Computed values

When neutral W on the vanadium site in VW₃ in Fm3̄m (32-atom supercell, W-rich conditions) is calculated with OFR2 (remark: doubtful: it includes the strain energy of another functional's geometry), the defect formation enthalpy ΔHf is -0.17 eV.
When Sr substituting for K in KInP in C2/m (1 in 12) is calculated with DFT (r2SCAN), the unit-cell parameter a is 10.90 Å, the b-axis lattice constant is 4.318 Å, the c-axis length is 7.588 Å, the avg. dopant–NN distance (4 neighbors) is 3.166 Å and the change in cell volume per atom is 0.155 %.
We ran DFT (PBEsol) on a Mg-for-Ti substitution in cubic Laves phase TiCo₂ (1/8 substitution) and found that its substitution energy is 1.06 eV.
We ran DFT (r2SCAN) on the (010) facet of PtPd₅GeSi₂ in Amm2 (slab thickness = 22.3 Å) and found that its WF is 4.65 eV.
When a neutral Zn-site vacancy in zinc fluorotitanate in Fm3̄m (simulation box of 32 atoms) is calculated with TASK, the total spin magnetic moment of the cell is 2 μB and the largest local spin magnetic moment μ_spin is 0.185 μB.
We ran DFT (PBEsol) on the (101̄0) facet of Nb₂IrCo₃ in P6₃/mmc (slab thickness = 4.1 Å) and found that its N(E) within ~0.2 eV of EF is 1.541 states/eV per atom.
When a neutral Ta-site vacancy (4-fold site) in potassium tantalum oxide in C2/c (simulation box of 40 atoms) is calculated with DFT (PBEsol), the calculated maximum gap around the Fermi energy is 2.970 eV and the calculated HOMO-LUMO energy gap ΔEHL is 0.000 eV. Experiment gives undoped KTaO3 (perovskite, Pm-3m) a band gap of 3.5 eV (approximate).
We ran DFT (r2SCAN) on neutral Pt on the Ga site (site 2 of 3) in Ba₂Pt₃PdGa₄ in C222 (simulation box of 30 atoms) and found that its N(E) within ~0.4 eV of EF is 0.470 states/eV per atom.
We ran optPBE-vdW on ScPdNi₄ in F4̄3m and found that its volume is 13.1 Å^3/atom.
When the (11-20) surface of IrRhCoNi in R3m (7.9 Å film) is calculated with DFT-LDA, the magnetic moment per atom is 0.60 Bohr magnetons per atom.
When the (001) facet of orthorhombic perovskite barium hafnium sulfide (slab thickness = 6.9 Å) is calculated with DFT (PBEsol), the average nearest-neighbor distance is 2.539 Å, the geometric slab thickness excluding atomic radii is 6.191 Å and the minimum atomic pair distance r_min is 2.331 Å.
We ran DFT-LDA on a sheet of AsP5 in Cm (3 layers) (remark: doubtful) and found that its CBM depth below vacuum is 4.70 eV.
We ran DFT (PBEsol) on KAgC₂ in P4/mmm and found that its volume is 23.5 Å^3/atom.
We ran DFT (PBEsol) on Zr₁₆Zn₁₅Cu in Fm3̄m and found that its N(E) within ~0.4 eV of EF is 0.602 states/eV per atom.
When the (110) facet of Zr₅Ru in P4/mmm (slab thickness = 9.2 Å) is calculated with r²SCAN+D3(BJ), the N(E) within ~0.2 eV of EF is 1.116 states/eV per atom.
We ran DFT (PBEsol) on PdNiGe₂ in P2₁/m and found that its formation energy is -0.43 eV per atom.
We ran PET-OMAD-S (machine-learned potential) on SrCdNi₆O₈ in Pm3̄ and found that its polycrystalline shear wave velocity is 3.457 km/s and its elastic-constant Debye temperature TD is 532.4 K.
When a (100)-oriented slab of HfTi₂O (approximately 9 Å thick, indexed in the ordered unit cell, with Ge on the outermost Ti sites) is calculated with hybrid DFT (HSE06), the WF is 4.32 eV.
We ran hybrid DFT (HSE06) on Ga₅AlP₂Sb₄ in P1 and found that its calculated maximum gap around the Fermi energy is 1.316 eV and its calculated HOMO-LUMO energy gap ΔEHL is 1.316 eV.
When a Ta-for-Ti substitution in TiMo₂Al₈ in Cm (1/5 substitution) is calculated with TM, the N(E) within ~0.4 eV of EF is 0.412 states/eV per atom.
We ran DFT (PBEsol) on the (110) surface of ZrMoO4 in I41/amd (7.0 Å film) (remark: doubtful: two programs disagree under PBEsol) and found that its largest local spin magnetic moment μ_spin is 1.268 μB.
We ran r²SCAN+rVV10 on the (101̄0) facet of MgSc₂N in P6₃/mmc (slab thickness = 8.3 Å) and found that its N(E) within ~0.2 eV of EF is 0.902 states/eV per atom.
We ran optB88-vdW on the (101̄0) facet of Sc₂HfZn₆ in P6/mmm (slab thickness = 12.9 Å) and found that its calculated E_gap is 0.00 eV.
When a two-dimensional crystal of boron monoselenide in P3̄m1 (layer number N = 1) is calculated with DFT-LDA, the CBM depth below vacuum is 2.80 eV.